Simulation summary

formula & symmetry & system & method & remark & result \\
\hline
gaseous ScEt2(OH)⁻ & - & doublet, rearranged, anion of: diethyl(hydroxo)scandium & ωB97X-D3(BJ) & - & Sc-C distance (min.) 2.252 Å; scandium–oxygen distance 1.923 Å \\
amorphous In-Ga-O with In:Ga = 2:1 & - & O atom (bonded to 2 In and 1 Ga; 2.43 Å from the defect) at an O vacancy (charge +2; the missing O was bonded to 4 In; nearest metals In at 1.8 Å, In at 2.3 Å, In at 2.5 Å, In at 2.8 Å and Ga at 3.5 Å) & HSE06 on r²SCAN geometries & such values missed their lab check; a learned potential made the glass; includes a lasting rearrangement of the glass & ¹⁷O quadrupole coupling C_Q (eQV_zz/h) 4.60 MHz \\
(Zn, W) co-doped anatase TiO$_2$ (1 Zn_Ti + 1 W_Ti in 16 f.u.) & - & stress-free orthorhombic cell (Pmm2), most stable ordering examined & DD-PBE0 on r²SCAN+rVV10 geometries & not checked against measurements & computed band gap 3.41 eV \\
ZnGaInO$_4$ & P2/m & tin–vacancy complex ($\mathrm{Sn_{In}}$–$\mathrm{V_{Zn}}$), ordered cation arrangement, at the In site with 6 O nearest neighbours, mean distance 2.19 Å, net magnetization 1 μB in charge state 0 and 0 μB in charge state -1 & HSE06 + one-dimensional multiphonon theory & one charge is never the lowest (negative U); the carrier changes its orbital on the way; from an extrapolated curve; near or past the s-wave limit, so it only shows fast capture; such values missed their lab check badly, and real capture can be far faster & σ$_p$(T = 300 K) for direct multiphonon capture of a hole at a defect of charge -1 5.4e-14 cm²; σ$_p$(T = 150 K) for direct multiphonon capture of a hole at a defect of charge -1 1.2e-13 cm²; σ$_p$(T = 450 K) for direct multiphonon capture of a hole at a defect of charge -1 3.4e-14 cm²; direct multiphonon hole capture coefficient at room temperature for the defect in charge state -1 4.4e-07 cm³/s; thermal activation energy of σ$_p$ near 300 K, hole capture by the defect in charge state -1 -0.03 eV \\
amorphous In-Ga-Zn oxide (In:Ga:Zn = 1:2:1) & - & O atom (bonded to 1 In and 2 Ga; 2.73 Å from the defect) at interstitial H (charge -1; as H on metal; nearest metals Zn at 1.6 Å, Ga at 1.8 Å, Ga at 2.6 Å, Ga at 3.2 Å and In at 3.2 Å) & LAK on r²SCAN geometries & such values missed their lab check; a learned potential made the glass; usually not the lowest form at this charge; includes a lasting rearrangement of the glass & ¹⁷O quadrupole coupling C_Q (eQV_zz/h) 4.33 MHz \\
a-In–Ga–Zn–O with cation ratio In:Ga:Zn = 1:1:4 & - & Zn atom (bonded to 4 O; to 5 O without the defect; 3.74 Å from the defect) at an O vacancy (charge +2; the missing O was bonded to 1 Ga and 2 Zn; nearest metals Zn at 2.1 Å, Zn at 2.3 Å, Ga at 2.9 Å, Zn at 3.1 Å and Zn at 3.2 Å) & r2SCAN & not checked against measurements; a learned potential made the glass; without the cell's charged background, about 0.2 eV higher per unit of positive charge; with the core hole its sign may differ & initial-state Zn 1s core-level shift (CLS) from the mean Zn binding energy in the defect-free film 0.39 eV; defect-induced initial-state shift in the Zn 1s binding energy of the same atom 0.27 eV \\
diamond cubic Si & Fd-3m & Au on Si's site next to interstitial Mn, charge 0, spin 2, about Cs symmetry, nucleus: Si with 4 Si at 2.33 to 2.36 Å, 4.83 Å from the atom with the most spin, mean of 2 alike & PBEsol on HSE06 geometries & sensitive to the k-mesh; the isotropic part lacks core polarization & isotropic hyperfine constant a(²⁹Si) -9.42 MHz; ²⁹Si dipolar hyperfine coupling T (A∥ = a$_{iso}$ + 2T) -1.10 MHz \\
S_Ta defect at a depth of 0.9 Å in N-terminated ε-TaN(10$\bar{1}$1) & - & sulfur relaxes away from the ideal site & RPBE on rescaled rev-vdW-DF2 geometries & the same calculation in rev-vdW-DF2 missed its lab check on pure metals; metastable, as the impurity lies over 1 eV lower away from the site & energy to replace one tantalum atom with sulfur, using gaseous H$_2$S minus H$_2$ as the source and solid tantalum as the sink 2.33 eV; energy of segregation from the corresponding site 3.3 Å deep to this site (negative if favorable) -3.06 eV \\